Calculated properties

When a Ga atom (bonded to 5 O; 3.36 Å from the defect) at an O vacancy (charge +2; the missing O was bonded to 1 In, 1 Ga and 2 Zn; nearest metals Zn at 2.1 Å, Zn at 2.3 Å, In at 2.5 Å, Zn at 3.0 Å and Ga at 3.1 Å) in amorphous InGaZnO4 (cooled at 3 K/ps) is calculated with LAK on r²SCAN geometries (remark: such values missed their lab check; a learned potential made the glass; includes a lasting rearrangement of the glass), the gallium-71 quadrupolar coupling C_Q is -6.3 MHz.